DFT results

- zirconium disulfide (ZrS2) (#227): GFN1-xTB (tight binding) Γ-point frequency of the computational cell's topmost phonon branch 305.3 cm⁻¹
- Li2SiS3 (Cmc21), at 8 GPa: LDA average volume per atom 16.3 Å³/atom